rock-salt RbF (Fm-3m) by DFT-PBEsol -> mean electronic dielectric constant ε$_{∞}$ 2.143, long-wavelength index of refraction (isotropic average) 1.464, linear birefringence (e-ray index minus o-ray index) 0.000; vs measured: electronic permittivity = 1.93 (square of refractive index), refractive index = 1.396 (at 589 nm, 298 K)
rock-salt PbSe (Fm-3m) by DFT-PBE -> lattice parameter a 6.212 Å; vs measured: a = 6.12 Å (cubic, 298 K)